| Compound | Space group | Case | measured | Method | Remark | Heat of formation [eV/atom] |
|---|---|---|---|---|---|---|
| hexagonal CuCo₂Ni | P6̄m2, #187 | - | - | PET-OMat-S (machine-learned potential) | - | 0.1 |
| rhombohedral PbGeSbAs | R3m, #160 | - | - | rev-vdW-DF2 | - | 0.1 |
| GaYBN3 | Cmcm | - | - | SevenNet-0 (machine-learned potential) | doubtful: it includes the strain energy of another functional's geometry | -0.6 |
| orthorhombic ReTe₂ (rhenium ditelluride) | Pnma, #62 | - | - | SevenNet-0 (machine-learned potential) | doubtful: it includes the strain energy of another functional's geometry | -0.1 |
| hexagonal V₃Si (trivanadium silicide) | P6₃/mmc, #194 | - | V3Si (A15, Pm-3n): formation enthalpy = -37 kcal/mol (298 K) | PET-OMat-S (machine-learned potential) | - | -0.3 |
| cubic RuNi₂Ga | Fm3̄m, #225 | - | - | PET-OMat-S (machine-learned potential) | - | 0.0 |
| monoclinic AlInN₂ | Pm, #6 | Pm order with 56% unlike pairs | - | DFT (PBEsol) | doubtful: the cells may differ in a second way, such as a distortion that only some of them made, so their differences needn't come from the stated change | -0.5 |
| NbVO4 | I41md | - | - | DFT (PBEsol) | - | -2.6 |
| hexagonal RhCu | P6̄m2, #187 | - | - | MACE-MPA-0 (machine-learned potential) | - | 0.1 |
| tetragonal Ta₃W₃N₄ | P4mm, #99 | - | - | vdW-DF | doubtful: it includes the strain energy of another functional's geometry | -0.7 |
| monoclinic ZrH₄ | C2/c, #15 | - | - | DFT (LDA) | - | 0.7 |
| tetragonal BaSr₂Hf₃O₉ | P4/mmm, #123 | - | - | AM05 | - | -3.5 |
| tetragonal Co₂NiAl | I4/mmm, #139 | - | - | SevenNet-0 (machine-learned potential) | - | -0.3 |
| orthorhombic Pd₂NiSi₆ | Immm, #71 | - | - | DFT (r2SCAN) | doubtful: it includes the strain energy of another functional's geometry | -0.2 |
| tetragonal NaLiCl₂ | P4/mmm, #123 | - | - | DFT (PBE) | - | -1.8 |
| cubic BaSrZrTiO₆ | F4̄3m, #216 | - | - | DFT (PBEsol) | - | -3.3 |
| LuCuAsI | P3m1 | - | - | PET-OMat-S+D3(BJ) (machine-learned potential) | - | -0.6 |
| orthorhombic MnFeCoNi | Pmm2, #25 | - | - | RPBE | doubtful: it includes the strain energy of another functional's geometry | 0.0 |
| MnCoNi2 | Pmmm | - | - | WC | doubtful: it includes the strain energy of another functional's geometry | 0.0 |
| monoclinic SnPtS₄ | C2/m, #12 | - | - | PET-MAD-S 1.6+D3(BJ) (machine-learned potential) | - | -0.6 |
| rhombohedral CuZnPb₂O₆ | R3, #146 | - | - | DFT (PBEsol) | - | -0.9 |
| Pb2Sb2O5 | P-3m1 | - | - | SevenNet-0 (machine-learned potential) | doubtful: it includes the strain energy of another functional's geometry | -0.9 |
| trigonal B₂CO | P3m1, #156 | - | - | DFT (PBE) | doubtful: it includes the strain energy of another functional's geometry | -0.7 |
| trigonal Hg₂Zn₂S₃Se | P3m1, #156 | - | - | DFT (PBEsol) | - | -0.4 |